Calculated properties

Q: What does hybrid DFT (HSE06) give for monoclinic RbCoMoCl6 (C2)?
A: The calculated direct gap Eg^dir is 3.33 eV.

Task: estimate the hybrid DFT (HSE06) result for LiCa2CoN2 (P42/mnm).
Answer: calculated direct gap Eg^dir 2.29 eV

Q: What does hybrid DFT (HSE06) give for triclinic C18H12BrNO3 (P1)?
A: The calculated direct gap Eg^dir is 3.24 eV and the calculated SOC-corrected band gap is 3.24 eV.

Q: What does hybrid DFT (HSE06) give for triclinic BaAg2RuBr8 (P-1)?
A: The calculated direct gap Eg^dir is 1.14 eV.

Q: What does hybrid DFT (HSE06) give for Tl2Pb3Br8 (C2/m)?
A: The calculated direct gap Eg^dir is 3.49 eV, the calculated SOC-corrected band gap is 2.98 eV and the calculated direct gap Eg,dir with spin-orbit coupling included is 3.00 eV.

Task: estimate the hybrid DFT (HSE06) result for hexagonal Rb3Ru2Cl9 (P6_3/mmc).
Answer: calculated direct gap Eg^dir 1.84 eV and calculated SOC-corrected band gap 1.70 eV

Q: What does r2SCAN+U give for monoclinic Fr2PuO2Br4 (P2_1/c)?
A: The calculated direct gap Eg^dir is 1.42 eV and the calculated SOC-corrected band gap is 1.34 eV.

Task: estimate the DFT (r2SCAN) result for rhombohedral Ce4HfO10 (R-3m).
Answer: calculated direct gap Eg^dir 1.90 eV and calculated SOC-corrected band gap 1.78 eV

Q: What does hybrid DFT (HSE06) give for orthorhombic RbSm2CuS4 (Cmcm) (remark: 4f levels left out)?
A: The calculated direct gap Eg^dir is 1.97 eV.

Task: estimate the hybrid DFT (HSE06) result for cubic LiRa2AmO6 (Fm-3m).
Answer: calculated direct gap Eg^dir 2.14 eV

Q: What does r2SCAN+rVV10 give for monoclinic SrPb2Br6 (C2/m)?
A: The calculated direct gap Eg^dir is 3.55 eV and the calculated SOC-corrected band gap is 2.84 eV.

Q: What does hybrid DFT (HSE06) give for rhombohedral Cs6SrCl8 (R-3)?
A: The calculated direct gap Eg^dir is 6.15 eV and the calculated SOC-corrected band gap is 6.05 eV.

Q: What does hybrid DFT (HSE06) give for Rb2PtI2Cl4 (I4/mmm)?
A: The calculated direct gap Eg^dir is 1.78 eV, the calculated SOC-corrected band gap is 1.29 eV and the calculated direct gap Eg,dir with spin-orbit coupling included is 1.59 eV.

Task: estimate the hybrid DFT (HSE06) result for rhombohedral Cs3CeEr3Se8 (R-3m) (remark: 4f levels left out).
Answer: calculated direct gap Eg^dir 1.97 eV

Q: What does r2SCAN+U give for triclinic Bi2CuVO7 (P-1)?
A: The calculated direct gap Eg^dir is 0.40 eV and the calculated SOC-corrected band gap is 0.00 eV.

Task: estimate the hybrid DFT (HSE06) result for triclinic C20H18N2O8 (P-1).
Answer: calculated direct gap Eg^dir 3.36 eV and calculated SOC-corrected band gap 3.35 eV

Q: What does hybrid DFT (HSE06) give for monoclinic Sr2(OH)2IBr (Cm)?
A: The calculated direct gap Eg^dir is 5.11 eV, the calculated SOC-corrected band gap is 4.94 eV and the calculated direct gap Eg,dir with spin-orbit coupling included is 4.94 eV.

Q: What does hybrid DFT (HSE06) give for RbNa2SbS4 (I-42m)?
A: The calculated direct gap Eg^dir is 3.52 eV, the calculated SOC-corrected band gap is 3.51 eV and the calculated direct gap Eg,dir with spin-orbit coupling included is 3.51 eV.

Q: What does hybrid DFT (HSE06) give for trigonal cesium bismuth molybdate (CsBiMo2O8) (P-3)?
A: The calculated direct gap Eg^dir is 4.79 eV, the calculated SOC-corrected band gap is 4.14 eV and the calculated direct gap Eg,dir with spin-orbit coupling included is 4.14 eV.

Task: estimate the hybrid DFT (HSE06) result for tetragonal BaPd2F11 (I4/mcm).
Answer: calculated direct gap Eg^dir 0.24 eV

Task: estimate the hybrid DFT (HSE06) result for orthorhombic K5SbO4Br2 (Amm2).
Answer: calculated direct gap Eg^dir 3.82 eV, calculated SOC-corrected band gap 3.62 eV and calculated direct gap Eg,dir with spin-orbit coupling included 3.76 eV

Q: What does hybrid DFT (HSE06) give for triclinic C10H22Cl2CuN2O8S2 (P-1)?
A: The calculated direct gap Eg^dir is 3.81 eV.

Q: What does hybrid DFT (HSE06) give for LiMnGe2O6 (C2/c)?
A: The calculated direct gap Eg^dir is 3.56 eV.

Task: estimate the hybrid DFT (HSE06) result for trigonal Sc3OCl7 (P3m1).
Answer: calculated direct gap Eg^dir 4.98 eV and calculated SOC-corrected band gap 4.95 eV

Q: What does hybrid DFT (HSE06) give for BaCuTeF (P4/nmm)?
A: The calculated direct gap Eg^dir is 1.94 eV, the calculated SOC-corrected band gap is 1.73 eV and the calculated direct gap Eg,dir with spin-orbit coupling included is 1.73 eV.
Measurements on it find a band gap of 2.3 eV (P4/nmm, 298 K, bulk) and a band gap of 2.3 eV (298 K, bulk sample).

Task: estimate the hybrid DFT (HSE06) result for orthorhombic Gd2W2O9 (Pbcn).
Answer: calculated direct gap Eg^dir 3.87 eV and calculated SOC-corrected band gap 3.68 eV

Q: What does hybrid DFT (HSE06) give for BaIn4Se7 (Pmn21)?
A: The calculated direct gap Eg^dir is 2.08 eV and the calculated SOC-corrected band gap is 2.03 eV.

Task: estimate the hybrid DFT (HSE06) result for tetragonal Cs4Np3O10 (I4/mmm).
Answer: calculated direct gap Eg^dir 1.45 eV

Q: What does hybrid DFT (HSE06) give for tetragonal RbNa2NbO4 (I-42m)?
A: The calculated direct gap Eg^dir is 5.86 eV and the calculated SOC-corrected band gap is 5.74 eV.

Task: estimate the hybrid DFT (HSE06) result for orthorhombic UI2Cl (Cmcm).
Answer: calculated direct gap Eg^dir 1.73 eV

Q: What does hybrid DFT (HSE06) give for Ag2WTe4O12 (C2/c)?
A: The calculated direct gap Eg^dir is 3.90 eV, the calculated SOC-corrected band gap is 3.79 eV and the calculated direct gap Eg,dir with spin-orbit coupling included is 3.81 eV.

Task: estimate the hybrid DFT (HSE06) result for Ca2CuRuO6 (C2).
Answer: calculated direct gap Eg^dir 1.24 eV